Simulation summary

formula	space group	case	functional	result
InCu2Sn4	R-3m	-2% biaxial strain in the (11-20) plane	DFT-r2SCAN	frequency of the lowest Γ-point optical mode (negative values denote imaginary frequencies) 53.99 cm⁻¹
orthorhombic SnGe4	Imma	-	PET-OMat-S (machine-learned potential)	frequency of the lowest Γ-point optical mode (negative values denote imaginary frequencies) 46.08 cm⁻¹
Sc2AuIn	P4/mmm	at 0.5 GPa	PET-OMat-S (machine-learned potential)	frequency of the lowest Γ-point optical mode (negative values denote imaginary frequencies) 67.67 cm⁻¹
trigonal AgZn2	P-3m1	cell parameters taken from PtZn2	DFT-PBEsol	frequency of the lowest Γ-point optical mode (negative values denote imaginary frequencies) 91.15 cm⁻¹
tetragonal BaMn2Sn2	I4/mmm	strained +1.5% in shear between [100] and [001]	MACE-MPA-0 (machine-learned potential)	frequency of the lowest Γ-point optical mode (negative values denote imaginary frequencies) 29.59 cm⁻¹
cinnabar mercury telluride	-	-2% equibiaxial strain in (11-20)	DFT-HSE06	frequency of the lowest Γ-point optical mode (negative values denote imaginary frequencies) 18.64 cm⁻¹
orthorhombic La2Y2O4TeSe	Amm2	-	DFT-PBEsol	frequency of the lowest Γ-point optical mode (negative values denote imaginary frequencies) 61.63 cm⁻¹; average ε_∞ 6.749; n_∞ (orientational average) 2.598
tetragonal SrNiSi	P4/nmm	-	DFT-PBEsol	frequency of the lowest Γ-point optical mode (negative values denote imaginary frequencies) 85.86 cm⁻¹